Calculated properties

Compound & System & Functional & Remark & O 1s XPS binding energy shift (initial-state approximation) referenced to the mean of all O sites in the defect-free film [eV] & Initial-state oxygen 1s core-electron binding energy minus that of the same atom without the defect [eV] \\
\hline
a-InGaZnO (In:Ga:Zn = 2:1:3) & O atom (bonded to 1 In, 1 Ga and 1 Zn; to 1 In, 2 Ga and 1 Zn without the defect; 3.52 Å from the defect) at interstitial H (charge -1; as H on metal; nearest metals Ga at 1.7 Å, Zn at 2.0 Å, Zn at 2.4 Å, Zn at 2.8 Å and Zn at 3.2 Å) & r²SCAN & not checked against measurements; a learned potential made the glass; usually not the lowest form at this charge; without the cell's charged background, about 0.2 eV higher per unit of positive charge; with the core hole its sign may differ & 0.02 & -0.26 \\
amorphous oxide of Ga and Zn in the atomic ratio 1:5 & O atom (bonded to 4 Zn; 3.17 Å from the defect) at interstitial H (charge -1; as a hydroxyl; nearest metals Zn at 2.4 Å, Zn at 2.4 Å, Zn at 2.6 Å, Zn at 2.6 Å and Zn at 3.3 Å) & r²SCAN & not checked against measurements; a learned potential made the glass; it may ionize in a larger cell; metals trap two of the electrons, and in HSE06 such forms are almost never as stable as charge +1; includes a lasting rearrangement of the glass; without the cell's charged background, about 0.2 eV higher per unit of positive charge; with the core hole its sign may differ & -0.03 & -0.12 \\
low-density a-InGaZnO$_4$ (ρ = 5.24 g/cm³) & O atom (neighbours Ga at 1.84 Å (which has 4 O), Ga at 1.93 Å (5 O), In at 2.11 Å (5 O); 2.54 Å from the defect) at an O vacancy holding one H (charge +1; as H on metal; the missing O was bonded to 1 In, 1 Ga and 1 Zn; nearest metals Zn at 1.9 Å, In at 2.2 Å, Zn at 2.7 Å, Ga at 2.9 Å and In at 3.2 Å) & r²SCAN & not checked against measurements; a learned potential made the glass; without the cell's charged background, about 0.2 eV higher per unit of positive charge; with the core hole its sign may differ & 0.64 & 0.48 \\
amorphous In-Ga-Zn oxide (In:Ga:Zn = 1:1:2) & O atom (bonded to 1 In, 1 Ga and 2 Zn; 3.41 Å from the defect) at interstitial H (charge -1; as a hydroxyl; nearest metals Zn at 2.5 Å, Zn at 2.5 Å, Zn at 2.6 Å, Ga at 2.7 Å and In at 2.8 Å) & r²SCAN & not checked against measurements; a learned potential made the glass; metals trap two of the electrons, and in HSE06 such forms are almost never as stable as charge +1; includes a lasting rearrangement of the glass; without the cell's charged background, about 0.2 eV higher per unit of positive charge; with the core hole its sign may differ & -0.23 & -0.67 \\
amorphous oxide of In and Ga in the atomic ratio 1:5 & O atom (bonded to 1 In and 2 Ga; 2.58 Å from the defect) at an O vacancy holding one H (charge +1; as H on metal; the missing O was bonded to 1 In and 3 Ga; nearest metals Ga at 2.0 Å, In at 2.3 Å, Ga at 2.4 Å, Ga at 2.9 Å and In at 3.6 Å) & r²SCAN & not checked against measurements; a learned potential made the glass; without the cell's charged background, about 0.2 eV higher per unit of positive charge; with the core hole its sign may differ & -0.10 & -0.07 \\
a-InGaZnO (In:Ga:Zn = 3:1:2) & O atom (bonded to 1 In, 1 Ga and 1 Zn; 2.58 Å from the defect) at an O vacancy holding one H (charge +1; as H on metal; the missing O was bonded to 3 In and 1 Ga; nearest metals In at 2.0 Å, In at 2.2 Å, In at 2.3 Å, Ga at 2.8 Å and Zn at 3.2 Å) & r²SCAN & not checked against measurements; a learned potential made the glass; without the cell's charged background, about 0.2 eV higher per unit of positive charge; with the core hole its sign may differ & -0.05 & 0.23 \\
a-InGaZnO (In:Ga:Zn = 2:1:1) & O atom (bonded to 2 In and 2 Ga; 3.34 Å from the defect) at interstitial H (charge +1; as a hydroxyl; nearest metals In at 2.7 Å, In at 2.7 Å, In at 2.8 Å, In at 3.2 Å and Ga at 3.4 Å) & r²SCAN & not checked against measurements; a learned potential made the glass; without the cell's charged background, about 0.2 eV higher per unit of positive charge; with the core hole its sign may differ & 0.81 & 0.07 \\
amorphous oxide of In and Ga in the atomic ratio 1:1 & O atom (bonded to 4 In; 2.99 Å from the defect) at an O vacancy holding one H (charge +1; as H on metal; the missing O was bonded to 3 In and 1 Ga; nearest metals Ga at 1.8 Å, In at 2.3 Å, In at 2.4 Å, Ga at 3.2 Å and In at 3.3 Å) & r²SCAN & not checked against measurements; a learned potential made the glass; without the cell's charged background, about 0.2 eV higher per unit of positive charge; with the core hole its sign may differ & 0.34 & 0.17 \\
amorphous In-Zn oxide (In:Zn = 5:1) & O atom (bonded to 4 In; 3.03 Å from the defect) at an O vacancy holding one H (charge +1; as H on metal; the missing O was bonded to 3 In; nearest metals In at 2.1 Å, In at 2.3 Å, In at 2.5 Å, In at 3.1 Å and In at 3.2 Å) & r²SCAN & not checked against measurements; a learned potential made the glass; without the cell's charged background, about 0.2 eV higher per unit of positive charge; with the core hole its sign may differ & 0.15 & 0.06 \\
a-InGaZnO (In:Ga:Zn = 4:1:1) & O atom (bonded to 3 In and 1 Zn; 2.81 Å from the defect) at an O vacancy holding one H (charge -1; as H on metal; the missing O was bonded to 3 In and 1 Zn; nearest metals Zn at 1.6 Å, In at 2.1 Å, In at 2.2 Å, In at 3.6 Å and In at 3.7 Å) & r²SCAN & not checked against measurements; a learned potential made the glass; it may ionize in a larger cell; metals trap two of the electrons, and in HSE06 such forms are almost never as stable as charge +1; includes a lasting rearrangement of the glass; without the cell's charged background, about 0.2 eV higher per unit of positive charge; with the core hole its sign may differ & -0.15 & 0.03 \\
amorphous oxide of Ga and Zn in the atomic ratio 2:1 & O atom (bonded to 2 Ga and 1 Zn; 3.97 Å from the defect) at interstitial H (charge -1; as H on metal; nearest metals Zn at 1.6 Å, Zn at 1.7 Å, Zn at 2.4 Å, Zn at 2.8 Å and Ga at 3.5 Å) & r²SCAN & not checked against measurements; a learned potential made the glass; usually not the lowest form at this charge; includes a lasting rearrangement of the glass; without the cell's charged background, about 0.2 eV higher per unit of positive charge; with the core hole its sign may differ & -0.45 & 0.02 \\
amorphous In-Ga-Zn oxide (In:Ga:Zn = 1:3:6) & O atom (bonded to 2 Ga and 2 Zn; 2.50 Å from the defect) at an O vacancy holding one H (charge -1; as H on metal; the missing O was bonded to 2 Ga and 2 Zn; nearest metals Ga at 1.8 Å, Ga at 2.2 Å, Zn at 2.4 Å, Zn at 2.6 Å and Zn at 2.9 Å) & r²SCAN & not checked against measurements; a learned potential made the glass; metals trap two of the electrons, and in HSE06 such forms are almost never as stable as charge +1; without the cell's charged background, about 0.2 eV higher per unit of positive charge; with the core hole its sign may differ & 0.67 & 0.28 \\
a-InGaZnO (In:Ga:Zn = 1:4:1) & O atom (bonded to 1 In and 3 Ga; 3.99 Å from the defect) at an O vacancy holding one H (charge +1; as H on metal; the missing O was bonded to 3 Ga; nearest metals Ga at 1.8 Å, Ga at 2.0 Å, Ga at 2.1 Å, Ga at 2.8 Å and Ga at 3.4 Å) & r²SCAN & not checked against measurements; a learned potential made the glass; without the cell's charged background, about 0.2 eV higher per unit of positive charge; with the core hole its sign may differ & 0.33 & 0.22 \\
amorphous oxide of In and Zn in the atomic ratio 1:1 & O atom (bonded to 4 In; 3.62 Å from the defect) at an O vacancy (charge 0; the missing O was bonded to 3 In and 1 Zn; nearest metals Zn at 1.8 Å, In at 2.0 Å, In at 2.5 Å, In at 2.7 Å and Zn at 2.8 Å) & r²SCAN & not checked against measurements; a learned potential made the glass; with the core hole its sign may differ & 0.04 & 0.11 \\
amorphous In-Ga oxide (In:Ga = 3:1) & O atom (bonded to 2 In and 1 Ga; 3.21 Å from the defect) at interstitial H (charge +1; as a hydroxyl; nearest metals In at 2.6 Å, In at 2.6 Å, Ga at 2.8 Å, In at 2.8 Å and In at 3.2 Å) & r²SCAN & not checked against measurements; a learned potential made the glass; includes a lasting rearrangement of the glass; without the cell's charged background, about 0.2 eV higher per unit of positive charge; with the core hole its sign may differ & -0.13 & 0.13 \\
amorphous In-Ga-Zn oxide (In:Ga:Zn = 5:1:6) & O atom (bonded to 4 Zn; 2.75 Å from the defect) at interstitial H (charge -1; as H on metal; nearest metals Zn at 1.7 Å, Zn at 1.8 Å, Zn at 2.7 Å, Zn at 3.1 Å and Zn at 3.2 Å) & r²SCAN & not checked against measurements; a learned potential made the glass; usually not the lowest form at this charge; without the cell's charged background, about 0.2 eV higher per unit of positive charge; with the core hole its sign may differ & 0.45 & -0.10 \\